DFT results

PBEsol gives Ga7AlP3As5 in Cm (-1.6% biaxial strain in the (001) plane) a maximum distance from As to its first-shell neighbors of 2.464 Å and a lattice strain perpendicular to the (001) planes of 1.196 %. PBE predicts that Nb2MnSi6 in C222 (+2% biaxial strain in the (001) plane) has a magnetic moment of 0.11 μB per atom. r2SCAN+rVV10 gives CdI2-type iron diiodide a magnetic moment of 0.00 μB per atom. GFN1-xTB (tight binding) predicts that Al2 As2 Ga3 P3 in R3m (remark: without LO-TO splitting) has a highest optical phonon frequency at Γ of 418 1/cm. HSE06 gives a sheet of Sb2S3 (diantimony trisulfide) (+0.5% in-plane biaxial strain) an ionization potential of 6.13 eV. PW91 predicts that Ag2Au2SSe in Amm2 (remark: doubtful: it relaxed to a cell whose proportions differ from the given one's by over 8%) has a volume per atom of 22.4 Å^3/atom. r2SCAN gives Ge1 O6 Si1 Sn1 in Cc a conduction-band effective mass of 0.40 m₀. Measurements on PbSe (Fm-3m) at ambient pressure find a Young's modulus of 64.8 GPa, a C44 of 15.91 GPa (298 K) and a Poisson's ratio of 0.27 (polycrystal). Measurements on PbSe (clausthalite, Fm-3m) at ambient pressure find a shear modulus of 25.9 GPa. Measurements on PbSe (rock salt, Fm-3m) at ambient pressure find a C11 of 123.7 GPa (298 K) and a C12 of 19.3 GPa (298 K). WC gives PbSe (lead monoselenide) in Fm-3m (under 4 GPa) an arithmetic mean of the Voigt and Reuss shear moduli of 35.32 GPa, a VRH-averaged elastic modulus E of 91.45 GPa, a single-crystal elastic constant C11 of 187.5 GPa, a single-crystal elastic constant C12 of 17.43 GPa, a single-crystal elastic constant C44 of 17.76 GPa and a ν_VRH of 0.294.